r²SCAN predicts that a Zn atom (bonded to 4 O; 3.97 Å from the defect) at an O vacancy (charge +2; the missing O was bonded to 1 Ga and 3 Zn; nearest metals Zn at 2.2 Å, Ga at 2.2 Å, Zn at 2.2 Å, Zn at 2.6 Å and Ga at 3.2 Å) in a-InGaZnO (In:Ga:Zn = 2:1:3) (remark: such values missed their lab check; a learned potential made the glass; includes a lasting rearrangement of the glass) has a quadrupole coupling C_Q of ⁶⁷Zn of 23.1 MHz and a field-gradient asymmetry η of 0.72.

HSE06 at r²SCAN's lattice gives a nearest-neighbor S_O–N_O pair in monoclinic Ga₂O₃ (charge +3, at a 3-fold site of O, C1 symmetry, local vibrational mode: the only one, shared by the defect's N and S) (remark: its lab check passed, but had no case like this) a harmonic wavenumber (80-site cell, one k-point) of 916 cm-1.

DD-PBE0 on HSE06 geometries gives a nearest-neighbor Hᵢ–La_Hf pair in ordered Hf₀.₅Zr₀.₅O₂ in Pc (polar orthorhombic phase, Hf and Zr in alternate (001) planes, charge -1, spin 1/2, about C1 symmetry, nucleus: Zr with 7 O at 2.07 to 2.30 Å, with the most spin) (remark: hardly checked against measurements for such a metal; this charge is never the stable one; the orbital term is left out, and may be large; the isotropic part lacks core polarization) an axial ⁹¹Zr hyperfine coupling b (A∥ = a + 2b) of -16.2 MHz.

r²SCAN + one-dimensional multiphonon theory with HSE06 coupling predicts that the As_N defect in w-AlN (μ_tot(q = +1) = 1 μB, μ_tot(q = 0) = 0 μB) (remark: from an extrapolated curve; such values missed their lab check badly, and real capture can be far faster) has a direct multiphonon capture cross-section at 300 K (hole capture at charge 0) of 2.3e-14 cm².